Calculated properties

PBEsol run on ordered AlTe0.5Se0.5, neutral Se monovacancy (V_Se) in a sheet, 36-atom cell (remark: doubtful) finished: electron affinity = 4.30 eV
rev-vdW-DF2 run on monoclinic ordered Sn0.5Ge0.5Se [No. 11], ultrathin sheet, 1 layer (remark: doubtful) finished: electron affinity = 3.45 eV
PBEsol+D3(BJ) run on Zn2SSe [P3m1], (11-20) surface, 9.9 Å film finished: electron affinity = 3.91 eV
PBE0@PBE run on (010)-oriented orthorhombic RbYCdAs2 surface [No. 36], 15.0 Å film finished: electron affinity = 2.54 eV